Simulation summary

With DFT-PBEsol, we obtain for a S substitutional on As in cubic indium monoarsenide (F4̄3m, No. 216) (net charge +1 e) (remark: the host's gap nearly or wholly closes in this functional) a stretching force constant between S and In (the 4 nearest In) of 2.2 eV/Å².